PBEsol run on Nb4Ni (Fmmm, No. 69), at 12 gigapascals finished: average DOS within approximately ±0.2 eV of the Fermi level = 0.897 states/eV per atom
rVV10+U+SOC run on EuInAlGe2 (P3m1, No. 156) (remark: doubtful) finished: average DOS within approximately ±0.2 eV of the Fermi level = 0.171 states/eV per atom